Simulation summary

Calculations on BaMnGa2Ge in P4/mmm with AM05 yield an electronic density of states near the Fermi level (within about 0.2 eV) of 0.408 states/eV per atom.

Calculations on ScNi2Al in P4/mmm with r²SCAN yield an electronic density of states near the Fermi level (within about 0.2 eV) of 0.610 states/eV per atom, an avg. Fermi velocity v_F of 4.680 10⁵ m/s, a ħω_p (directional average) of 5.757 eV, an in-plane Drude plasma frequency of 5.516 eV, a c-axis Drude plasma frequency of 6.212 eV and an orientationally averaged ρλ figure of merit of 8.316 10⁻¹⁶ Ω m².